DFT results

Crystal; System; Theory; Remark; Co solute magnetic moment [μ_B]
Co substituting for Al at the Σ3 (111)[1-10] symmetric tilt grain boundary in CsCl-type RuAl; 3.24 solute atoms per nm²; DFT (LDA); the functionals differ on the solute's moment; 1.21
Co-doped Σ3 (111)[1-10] coherent twin grain boundary of fcc Cu; substituting for Cu, 3.01 solute atoms per nm²; DFT (LDA); the solute's site lies off the boundary plane; 0.96
Co at the Σ7 [0001] symmetric tilt grain boundary with (21-30) boundary plane in hcp Ru; substituting for Ru, 1.64 solute atoms per nm²; DFT (LDA); the functionals differ on the solute's moment; 0.68